DFT results

## Fr<sub>2</sub>Na<sub>3</sub>Br<sub>5</sub> (space group C2/m)
HSE06 results
calculated smallest direct gap: 4.871 eV

## YBr<sub>3</sub>, neutral Y-site vacancy in a sheet, 32-atom cell
HSEsol results
ionization potential: 7.96 eV

## TaS<sub>2</sub> (space group R-3m), Pb on the Ta site, 1 in 8
GAM results
remark: doubtful: it includes the strain energy of another functional's geometry
substitution energy: 3.37 eV

## Nb4WC2N3 (space group P-6m2), neutral Nb-on-W antisite, 40-atom cell
r²SCAN+SOC results
density of states within about 0.4 eV of the Fermi level: 0.320 states/eV per atom

## ScBi<sub>3</sub>O<sub>6</sub> (space group P2<sub>1</sub>/c), (010) slab, 6.2 Å film
HSE12s results
electron affinity: 2.89 eV

## Pb8S3SeTe4 (space group R-3m), neutral Te vacancy (site 2 of 2), 32-atom cell
HLE16 results
net spin moment of the cell: 0.000 μB
largest spin moment on one atom: 0.000 μB

## MgCd4O5 (space group I4/m), (001) surface, 9.2 Å film
r²SCAN+D3(BJ) results
electron affinity: 4.17 eV

## BaPt<sub>4</sub>Al<sub>6</sub> (space group P-6m2), neutral Al-on-Pt antisite defect (9-fold site), 33-atom cell, from the pure elements
r²SCAN+SOC results
remark: doubtful: it includes the strain energy of another functional's geometry
formation energy: 3.10 eV

## Ta3TiVC5 (space group R3m), neutral V vacancy, 40-atom cell, from the pure elements
MACE-MPA-0 (machine-learned potential) results
formation energy: 4.41 eV

## MnGaGe (space group P4/nmm), Si on the Ga site, 1 in 8
PBEsol results
density of states within about 0.4 eV of the Fermi level: 0.576 states/eV per atom
spin polarisation near the Fermi level: -44.62 %
net spin moment of the cell: 11.26 μB
largest spin moment on one atom: 1.849 μB

## TiTaC (space group R3m), neutral Ti-on-Ta antisite defect (site 1 of 2), 24-atom cell, from the pure elements
r²SCAN+SOC results
remark: doubtful: it includes the strain energy of another functional's geometry
formation energy: -0.32 eV

## CaLaIr (space group Pnma)
PBEsol results
density of states within about 0.4 eV of the Fermi level: 0.623 states/eV per atom

## TiPt<sub>2</sub>S<sub>5</sub>Se (space group P3m1), As on the Se site, 1 in 4
rVV10 results
substitution energy: 1.41 eV

## Mg<sub>4</sub>Rh<sub>2</sub>Ag<sub>3</sub> (space group P-3m1), (10-10) slab, 15.4 Å film
mBEEF results
remark: doubtful: it includes the strain energy of another functional's geometry
surface energy: 1.40 J/m²

## Cr<sub>2</sub>TeO<sub>6</sub>, (001) film, about 9 Å thick, with Se for the outermost O
PBEsol results
net magnetic moment: 0.59 μB per atom

## MoVS<sub>4</sub>, I on the S site (next to 2 Mo and 1 V) in a sheet, 1 in 24
r²SCAN results
density of states within about 0.4 eV of the Fermi level: 0.425 states/eV per atom

## HfCoAl2 (space group Cmcm), (001) surface, 6.6 Å film
PBEsol results
density of states within about 0.2 eV of the Fermi level: 0.740 states/eV per atom

## ScAg<sub>8</sub>Zn<sub>2</sub>, (110) film, about 8 Å thick (on the ordered crystal's own axes)
vdW-DF3-opt2 results
work function: 4.61 eV

## Cd<sub>3</sub>S<sub>2</sub>Se (space group Cc)
r²SCAN results
volume: 26.6 Å³ per atom

## cubic CrN, Pd on the Cr site, 1 in 16
HSE06 results
remark: not the ground state
density of states within about 0.4 eV of the Fermi level: 0.041 states/eV per atom
spin polarisation near the Fermi level: 79.72 %
largest spin moment on one atom: 2.720 μB

## Mg<sub>2</sub>ScSbO<sub>6</sub> (space group R3), neutral Mg-site vacancy (site 2 of 2), 40-atom cell, from the pure elements
HSE06 results
remark: doubtful: it includes the strain energy of another functional's geometry
formation energy: 10.16 eV

## wolframite-type MgMoO<sub>4</sub> (space group P2/c), Fe on the Mo site, 1 in 4
LDA+U results
net spin moment of the cell: 2.004 μB
largest spin moment on one atom: 2.309 μB

## UB<sub>12</sub> (space group Fm-3m), (001) slab, 11.1 Å film
HISS results
remark: doubtful: it includes the strain energy of another functional's geometry
surface energy: 4.35 J/m²

## ordered In<sub>0.4</sub>Ga<sub>0.6</sub>As<sub>0.6</sub>Sb<sub>0.4</sub> (space group Cm), (010) slab, 4.2 Å film
PBEsol results
electron affinity: 3.78 eV